Simulation summary

Compound; Space group; Theory; Lowest optical phonon at the zone centre (negative if imaginary) [cm⁻¹]
BaFeTeO6; P312; MACE-MPA-0 (machine-learned potential); 85.64
NaFeO₆I; No. 149; DFT (PBEsol); 143.3